crystal	space group	case	method	result
orthorhombic Cu2AgPS4	Pmn21, No. 31	Pd on the Cu site, 12.5% Pd-doped	r²SCAN+D3(BJ)	total magnetic moment per cell 1 Bohr magnetons; maximum site-projected spin moment 0.433 Bohr magnetons
tetragonal BiSnInMg(110) surface	P4mm, No. 99	slab thickness = 9.7 Å	r²SCAN	theoretical band gap 0.00 eV